First-principles data

Calculations on Li2AgAsSe2S2 (Fmm2) with DFT-PBEsol (remark: doubtful) yield a c-axis length of 10.73 Å.
With DFT (r2SCAN), we obtain for Hg substituting for In (site 3 of 3) in Ba2AuIn4Ge3 (P-4m2) (25% Hg) a c-axis length of 11.01 Å, a mean distance between the dopant and its 5 nearest neighbours of 2.803 Å and a relative change in mean atomic volume of -0.641 %.
With hybrid DFT (HSE06), we obtain for a Sc_Cu center in SrCu2O2 (No. 141) (substitution level 1/12) a c-axis length of 9.607 Å, a mean distance between the dopant and its 2 nearest neighbours of 1.968 Å and a relative change in mean atomic volume of 5.211 %.
With HSE06+D3, we obtain for Sc2CF2 (No. 164) (remark: doubtful: two programs disagree under rVV10) a c-axis length of 6.768 Å.
With DFT (r2SCAN), we obtain for Ge substituting for N in CuPN2 (I-42d) (1 in 16) a c-axis length of 7.806 Å, a mean distance between the dopant and its 2 nearest neighbours of 2.166 Å and a relative change in mean atomic volume of 5.995 %.
Calculations on B substituting for O in La2BiO2 (I4/mmm) (1 in 10) with DFT (r2SCAN) yield a c-axis length of 13.57 Å and a relative change in mean atomic volume of -0.103 %.
With DFT-PBEsol, we obtain for a Si_C center in trigonal silver fulminate (AgNCO) (substitution level 1/6) a c-axis length of 5.648 Å, an average distance from the dopant atom to the nearest neighboring atom of 1.613 Å and a relative change in mean atomic volume of 6.312 %.
With r²SCAN+D3(BJ), we obtain for TaV3O10 (P-4m2) (remark: doubtful) a c-axis length of 4.172 Å.
Calculations on a vanadium substitutional on Ti in TiSe2O6 (No. 146) (substitution level 1/4) with r²SCAN+D3(BJ) (remark: doubtful) yield a c-axis length of 18.32 Å.
With DFT (r2SCAN), we obtain for a Cr_Al center in Ta2AlC MAX phase (substitution level 1/8) (remark: doubtful) a c-axis length of 14.00 Å, a mean distance between the dopant and its 12 nearest neighbours of 2.978 Å and a relative change in mean atomic volume of 0.388 %.
With DFT (r2SCAN), we obtain for a Se_O center in rhombohedral KNbO3 (No. 160) (substitution level 1/21) a c-axis length of 7.261 Å, a mean distance between the dopant and its 2 nearest neighbours of 2.614 Å and a relative change in mean atomic volume of 10.48 %.
Calculations on an As_S center (site 2 of 3) in NbW3S3Se5 (No. 6) (substitution level 1/6) with r²SCAN+rVV10 (remark: doubtful) yield a c-axis length of 12.72 Å.
With DFT (r2SCAN), we obtain for Ag substituting for Mo in scheelite-type SrMoO4 (I41/a) (1 in 4) a c-axis length of 12.10 Å, a mean distance between the dopant and its 4 nearest neighbours of 1.953 Å and a relative change in mean atomic volume of 1.579 %.
Calculations on Ag2CdSiTe4 (No. 42) with hybrid DFT (HSE06) yield a c-axis length of 12.77 Å, a mass per unit volume of 5.677 g/cm3, a mean distance to the closest neighbouring atom of 2.639 Å and an average bond length from Ag to its 4 closest atoms of 2.786 Å.
Calculations on a C_Zn center in Zn2SiO4 (No. 122) (substitution level 1/8) with hybrid DFT (HSE06) yield a c-axis length of 6.155 Å, a mean distance between the dopant and its 4 nearest neighbours of 2.000 Å and a relative change in mean atomic volume of -0.026 %.
With DFT (r2SCAN), we obtain for PbHf2ZrO7 (No. 11) (remark: doubtful: two programs disagree under PBEsol) a c-axis length of 11.52 Å.
Calculations on a H_O center in corundum-type Ti2O3 (dopant: H, 16.7%) with DFT (r2SCAN) yield a c-axis length of 14.03 Å, a mean distance between the dopant and its 4 nearest neighbours of 2.063 Å and a relative change in mean atomic volume of 0.073 %.
With DFT (r2SCAN), we obtain for Cl substituting for O (5-fold site) in LaVO3 (Pnma) (1 in 24) (remark: not the ground state) a c-axis length of 5.597 Å and a relative change in mean atomic volume of 3.579 %.
With DFT (r2SCAN), we obtain for a Bi_W center in alpha-WO3 (No. 129) (dopant: Bi, 12.5%) (remark: doubtful) a c-axis length of 3.934 Å and a relative change in mean atomic volume of 2.327 %.
Calculations on K2LiP (No. 63) with DFT-PBEsol (remark: doubtful) yield a c-axis length of 10.85 Å.
With DFT-PBEsol, we obtain for Ca substituting for Sn in SnS2 (I41/amd) (1 in 8) a c-axis length of 10.68 Å, a mean distance between the dopant and its 6 nearest neighbours of 2.806 Å and a relative change in mean atomic volume of 3.575 %.
Calculations on a Ge_As center in Cs4AsI (No. 166) (substitution level 1/4) with DFT (r2SCAN) (remark: doubtful) yield a c-axis length of 30.36 Å.
Calculations on a Ga_Sn center (next to 4 S and 2 Se) in ordered Pb2SnS1.5Se1.5 (No. 25) (substitution level 1/4) with DFT (r2SCAN) (remark: doubtful) yield a c-axis length of 12.74 Å.
Calculations on a Rh_Ru center in 6H-perovskite Ba3LaRu2O9 (substitution level 1/4) with DFT (r2SCAN) (remark: doubtful: the cells may be in different spin or electronic states, so their differences needn't come from the stated change) yield a c-axis length of 15.09 Å and a relative change in mean atomic volume of 0.847 %.